{"formula": "SiO2 in the α-cristobalite phase with 4.9 F atoms per nm² on its (101) facet", "case": "recoil ejection of O from the surface, O sitting 1.42 Å below the top atom, 2-fold coordinated to substrate Si, kicked straight out along the normal, lateral cell area 1.63 nm², 0 K", "xc": "r²SCAN molecular dynamics", "remark": "not checked against measurements", "estimated kinetic energy remaining in the outward motion of O once free of the surface, given a recoil of 11.92 eV [eV]": 0.07, "estimated kinetic energy remaining in the outward motion of O once free of the surface, given a recoil of 13.6 eV [eV]": 2.47}
{"formula": "fluorinated α-Al2O3(0001), with 15.3 bridging F per nm²", "case": "recoil ejection of O from the surface, O sitting 2.07 Å below the top atom, 4-fold coordinated to substrate Al, kicked straight out along the normal, lateral cell area 1.37 nm², 0 K", "xc": "r²SCAN molecular dynamics", "remark": "not checked against measurements", "estimated kinetic energy remaining in the outward motion of O once free of the surface, given a recoil of 23.24 eV [eV]": 0.58}